collision-limit rate theory on PBE0-D3(BJ)//ωB97X-D3(BJ) predicts that the gas-phase protolysis ScBr3 + N2H4 → Sc(NH2NH)Br2 + HBr (remark: the same calculation in ωB97M-V missed its lab check on rates; no saddle was found, and the real rate may be far lower; the pair may be trapped as a complex; a second search found a slower path, over a saddle) has a log10 k<sub>∞</sub> at 100 °C (upper limit, k<sub>∞</sub> in cm³ molecule⁻¹ s⁻¹) of -12.8, a log10 k<sub>∞</sub> at 200 °C (upper limit, k<sub>∞</sub> in cm³ molecule⁻¹ s⁻¹) of -12.1, a log10 k<sub>∞</sub> at 300 °C (upper limit, k<sub>∞</sub> in cm³ molecule⁻¹ s⁻¹) of -11.6 and a log10 k<sub>∞</sub> at 400 °C (upper limit, k<sub>∞</sub> in cm³ molecule⁻¹ s⁻¹) of -11.2.

optB88-vdW//rev-vdW-DF2 gives the reaction Ru(dmbd)(CO)3* → Ru(CH3C(CH)C(CH2)CH3)(CO)3* + H* on Ru(0001) precovered with 7.5 O per nm² (1.59 nm² cell, dmbd: 2,3-dimethylbutadiene) (remark: the same calculation in rev-vdW-DF2 missed its lab check on clean surfaces' barriers; an adsorbed state may be short-lived) a reaction barrier measured from the adsorbed reactant of 1.06 eV.

HISS gives near-interface oxygen vacancy in a-SiO<sub>2</sub>/a-InGaZnO<sub>4</sub>, structural model 2 (5.3 Å into the amorphous SiO2 from interface 2, total charge +1, reaction: among the atoms of Si-H-Si, a step that breaks O-Si and Si-H and forms Si-Si and O-H) (remark: one path at one site in one model; a more direct path may be much lower; an end point may not be fully relaxed; may include a change elsewhere in the stack; more than one step, with one saddle converged; the products have a lower arrangement; not checked against measurements) a reverse barrier of 1.70 eV.

rev-vdW-DF2 gives the band of the bend of SiH bonded to three Si (8 modes per cell) at the reacting site after the step Si-H* + Hf(NEtMe)4 → Si-Hf(NEtMe)3* + HNEtMe on Si(111), with one H on each top Si atom (1.2 nm² cell) (remark: not checked against measurements; the product may have lower forms) an I<sub>IR</sub> per cell (E ⊥ surface) of 0.1 km/mol.

HSE06 predicts that oxygen vacancy near the a-ZrO<sub>2</sub>/a-SiO<sub>2</sub> interface (2.7 Å into the amorphous ZrO2 from interface 1, at a site bonded to 3 Zr) (remark: one site in one model; the glass itself may hold the carrier; includes a wider rearrangement of the stack; not converged with the cell's size; a lower structure may be missing; this method missed its lab check; includes rebonding) has a vertical trap level E<sub>T</sub> − E<sub>V</sub>(a-ZrO<sub>2</sub>) for charge +2 → +1 of 5.12 eV, a structural relaxation energy after vertical charging, q = +2 to q = +1 of 0.70 eV, a vertical trap level E<sub>T</sub> − E<sub>V</sub>(a-ZrO<sub>2</sub>) for charge +1 → +2 of 3.12 eV, a structural relaxation energy after vertical charging, q = +1 to q = +2 of 1.30 eV and a total mass-weighted displacement, +2/+1 of 8.5 amu^½ Å.

ωB97M(2) with measured sublimation enthalpies and rev-vdW-DF2's formation energy of the solid predicts that the reaction Co(iPr-dad)2(g) + Al(CH3CH(CH2)CH3)3(g) → CoAl(s) + 8 CH3CCH(g) + 4 HCN(g) + 23/2 H2(g) (iPr-dad: 1,4-diisopropyl-1,4-diazabutadiene) (remark: the same calculation in ωB97M-V missed its lab check) has a ΔH_298K for the reaction of 22.98 eV.

RPBE//r²SCAN+rVV10 gives the reaction N-H* + SiMe3Cl → N-SiMe3* + HCl (first ligand exchange) on β-Si3N4(0001) with 6.0 NH2 and 6.0 NH per nm² (1.50 nm² cell) (remark: not checked against measurements) an adsorption energy prior to reaction, negative for binding of 0.16 eV, an energy of the separated products relative to the separated reactants of 0.99 eV, a pre-desorption reaction energy, from separated reactants to adsorbed products of 1.09 eV and a ΔE<sub>des</sub> of the gaseous product of -0.09 eV.

r2SCAN gives an O atom (neighbours Ga at 1.80 Å (which has 4 O), Ga at 1.88 Å (4 O), In at 2.13 Å (5 O); 1.42 Å from the defect) at an O vacancy (charge +2; the missing O was bonded to 1 In and 2 Ga; nearest metals Ga at 1.7 Å, Ga at 1.9 Å, In at 2.2 Å, In at 3.2 Å and Ga at 3.5 Å) in a-In-Ga-O (cation ratio In:Ga = 1:2) (remark: such values missed their lab check; a learned potential made the glass) a ¹⁷O NMR quadrupolar coupling parameter C_Q of 5.70 MHz and an EFG asymmetry parameter η of 0.21.

ωB97M-V//ωB97X-D3(BJ) predicts that the SiHClBr + Cl⁻ channel of DEA to gaseous SiHCl<sub>2</sub>Br (remark: not checked against measurements) has a thermochemical threshold E<sub>th</sub>(0 K) of 1.15 eV.

HSE06 predicts that Cu substituting for Y in cubic yttrium(III) oxide (on the 8a site with 6 O neighbours at a mean 2.28 Å) (remark: this method missed its lab check on levels) has a ZPL position for hole capture by a center of charge -2 of 3.35 eV, a relaxation energy for hole capture in charge state -2 of 1.74 eV, a mean phonon energy ħω for hole capture at q = -2 of 39 meV, a classical activation energy for non-radiative capture of a hole by the defect with charge -2 of 0.37 eV, an E<sub>em</sub> (radiative h⁺ capture, initial charge -2) of 1.60 eV and a luminescence band width at 300 K for capture of a hole by the defect with charge -2 of 0.77 eV.

PBEsol ΔSCF on r²SCAN geometries predicts that Ru substituting for Zn in wurtzite zinc(II) oxide (charge +2, atom: O with 1 Ru at 1.89 Å and 3 Zn at 2.05 to 2.11 Å, 1.9 Å from the defect) (remark: such values missed their lab check) has an O 1s BE shift vs. pristine crystal of 1.49 eV.

HSE06 gives Re substituting for Ga in wurtzite gallium(III) nitride (net spin 0 μB at charge +4 and 1 μB at charge +3) (remark: an unsure charge correction; such barriers missed their lab check, and real ones can be far lower) a Marcus electron-capture barrier, q = +4 of 2.36 eV, a classical thermal barrier for hole capture from the 1D configuration-coordinate model, starting charge state +3 of 0.07 eV and a ΔE<sub>b</sub> for h⁺ capture (Marcus), initial charge state +3 of 0.07 eV.